{"compound": "MnNaCs3Cl6", "space_group": "R-3c", "method": "r2SCAN+U+rVV10", "cesium 5p occupation number per atom": 6.0, "centroid of the occupied Cs 5p PDOS (E_VBM = 0) [eV]": -6.72, "manganese 3d occupation number per atom": 5.2, "centroid of the occupied Mn 3d PDOS (E_VBM = 0) [eV]": -2.56, "chlorine 3p occupation number per atom": 5.7, "centroid of the occupied Cl 3p PDOS (E_VBM = 0) [eV]": -1.72}
{"compound": "CuYBaTe3", "space_group": "P2_1/m", "method": "r2SCAN+rVV10", "conduction-band effective mass along b [m0]": 0.25, "effective electron mass at 2° to the a direction [m0]": 0.39, "electron effective mass at 2° from the normal to the ab plane [m0]": 7.3}
{"compound": "VBr2·2H2O", "space_group": "C2/m", "method": "r2SCAN+U+rVV10", "formation enthalpy [eV/atom]": -1.15}
{"compound": "WMoTeS3", "space_group": "P3m1", "method": "r2SCAN+rVV10", "calculated energy gap [eV]": 0.00}
{"compound": "ZrHf2Si", "space_group": "Cmcm", "method": "r2SCAN", "bulk elastic modulus [GPa]": 126}
{"compound": "Ca3InN3", "space_group": "P21/c", "method": "r2SCAN", "average Bader volume per Ca atom [Å³]": 13.4, "average Bader volume per In atom [Å³]": 17.3, "average Bader volume per N atom [Å³]": 19.5}
{"compound": "Pt2Y3", "space_group": "P-3m1", "method": "r2SCAN", "reflectivity for light of wavelength 450 nm [%]": 30, "reflectivity for light of wavelength 550 nm [%]": 49, "reflectivity for light of wavelength 633 nm [%]": 53, "reflectivity for light of wavelength 650 nm [%]": 54}
{"compound": "Sn2PdIr", "space_group": "Pmc2_1", "method": "r2SCAN", "real permittivity ε′ at 633 nm": -3.3, "absorptive part ε2 of the complex permittivity for 633 nm light": 19}
{"compound": "C17H15BrO2S", "space_group": "P-1", "method": "r2SCAN+rVV10", "me* [m0]": 14.00}
{"compound": "TaLi2NaO4", "space_group": "I-42m", "method": "r2SCAN", "ab-plane hole mass [m0]": 5.0, "mh* (∥ c) [m0]": 3.0}
{"compound": "CaAu4InGa2", "space_group": "R-3m", "method": "r2SCAN", "gold 5d occupation number per atom": 9.6, "occupied Au 5d band center relative to the Fermi level [eV]": -4.87, "indium 5s occupation number per atom": 1.4, "occupied In 5s band center relative to the Fermi level [eV]": -5.32, "indium 5p occupation number per atom": 2.1, "occupied In 5p band center relative to the Fermi level [eV]": -3.45}
{"compound": "AuAsTe4", "space_group": "C2/m", "method": "r2SCAN+rVV10", "average Bader volume per Au atom [Å³]": 22.7, "average Bader volume per As atom [Å³]": 21.3, "average Bader volume per Te atom [Å³]": 28.8}
{"compound": "Ag2Ca3Ba2", "space_group": "C2/m", "method": "r2SCAN", "formation enthalpy [eV/atom]": -0.16}
{"compound": "Ag3LaF12", "space_group": "R-3c", "method": "r2SCAN", "fluorine 2p occupation number per atom": 5.5, "centroid of the occupied F 2p PDOS (E_VBM = 0) [eV]": -1.99}
{"compound": "Pd2Ni5Fe", "space_group": "I4/mmm", "method": "r2SCAN", "net magnetization [μB per atom]": 0.90}
{"compound": "Rh5La2Ge4", "space_group": "Fmmm", "method": "r2SCAN", "reflectivity for light of wavelength 450 nm [%]": 44, "reflectivity for light of wavelength 550 nm [%]": 48, "reflectivity for light of wavelength 633 nm [%]": 50, "reflectivity for light of wavelength 650 nm [%]": 50}
{"compound": "Rh2CoTi3", "space_group": "P4/mmm", "method": "r2SCAN", "remark": "metallic, and in good metals electrons carry most of the heat", "ratio of bulk modulus to shear modulus": 3.77, "longitudinal sound velocity [km/s]": 5.72, "transverse sound velocity [km/s]": 2.53, "average acoustic velocity [km/s]": 2.86, "characteristic Debye temperature Θ [K]": 350, "minimum phonon thermal conductivity [W/mK]": 1.0}
{"compound": "Sn2Ni2Ba", "space_group": "C2/m", "method": "r2SCAN", "tin 5p occupation number per atom": 3.1, "occupied Sn 5p band center relative to the Fermi level [eV]": -2.65}
{"compound": "Sr2MgH6", "space_group": "P-3m1", "method": "r2SCAN+SOC", "VB spin splitting [meV]": 0.00, "linear-in-k valence-band spin-splitting parameter [eV Å]": 0.00, "conduction-band spin splitting Δc [meV]": 0.00, "spin-splitting parameter α of the conduction band [eV Å]": 0.00}
{"compound": "CaRb2Si4O10", "space_group": "P-1", "method": "r2SCAN", "mh* (18° from b) [m0]": 5.5, "hole effective mass at 2 degrees from the crystallographic c direction [m0]": 13}
{"compound": "HfAg2Tl2Te4", "space_group": "C2/m", "method": "r2SCAN+rVV10", "electron effective mass mn* (density of states) [m0]": 0.49, "conduction band effective density of states Nc at 300 K [cm⁻³]": 8.6e+18, "E_CB2 − E_CB1 [eV]": 0.98, "valence-band hole effective mass [m0]": 0.61, "hole density-of-states effective mass [m0]": 1.0, "effective density of states at the valence band edge at 300 K [cm⁻³]": 2.6e+19}
{"compound": "CrPoBr", "space_group": "P3m1", "method": "r2SCAN+rVV10", "Vzz(Br) [×10²¹ V/m²]": -2.09, "asymmetry parameter of the electric field gradient at Br": 0.00, "abs(CQ) for Br [MHz]": 15.6, "highest ν_NQR(Br) [MHz]": 7.80}
{"compound": "Cu4Y3Si2", "space_group": "P-62m", "method": "r2SCAN", "nearest-neighbour Cu–Cu distance [Å]": 2.61, "shortest Cu–Si bond length [Å]": 2.62, "shortest Y–Cu bond length [Å]": 2.75}
{"compound": "RhCoBa2O6", "space_group": "I4/mmm", "method": "r2SCAN+U", "Fermi-level DOS projected onto Ba 5d orbitals (per eV per Ba atom)": 0.049, "Fermi-level DOS projected onto Co 3d orbitals (per eV per Co atom)": 0.21, "Fermi-level DOS projected onto Rh 4d orbitals (per eV per Rh atom)": 1.04, "Fermi-level DOS projected onto O 2p orbitals (per eV per O atom)": 0.21}